r2SCAN predicts that the (010) marcasite-type ruthenium diantimonide surface [Pnnm] (film thickness 6.7 Å) has an E_surf of 1.13 J/m2.
MACE-MPA-0 (machine-learned potential) predicts that the (10-10) MnNiTe2 surface [P-3m1] (film thickness 3.5 Å) has an E_surf of 0.34 J/m2.
PBEsol gives the (010) Ge7C surface [Cm] (film thickness 5.7 Å) an E_surf of 0.90 J/m2.
PBE+D3(BJ) predicts that the (001) CrB-type calcium monosilicide surface (film thickness 7.7 Å) has an E_surf of 1.08 J/m2.
LDA gives the (001) baddeleyite-type NbNO surface (film thickness 5.1 Å) (remark: doubtful: it includes the strain energy of another functional's geometry) an E_surf of 1.77 J/m2.
LDA gives the (001) pyrite ferrous disulfide surface (film thickness 10.6 Å) (remark: doubtful) an E_surf of 1.59 J/m2.
PBEsol predicts that the (010) PdAuSn8 surface [C222] (film thickness 5.8 Å) has an E_surf of 0.39 J/m2.
r2SCAN gives the (010) PtPdSi surface [C2/m] (film thickness 7.9 Å) (remark: doubtful: it includes the strain energy of another functional's geometry) an E_surf of 1.50 J/m2.
PBE gives the (10-11) GeSb2Se4 surface [R-3m] (film thickness 3.5 Å) an E_surf of 0.23 J/m2.
PBEsol+D3(BJ) predicts that the (110) MgZnO2 surface [P4/mmm] (film thickness 12.7 Å) has an E_surf of 1.55 J/m2.
MACE-MPA-0 (machine-learned potential) predicts that the (100) Si9C surface [Imm2] (film thickness 3.7 Å) has an E_surf of 0.97 J/m2.
PET-OMat-S (machine-learned potential) gives the (010) Fe3Ni surface [Cmmm] (film thickness 3.9 Å) an E_surf of 2.34 J/m2.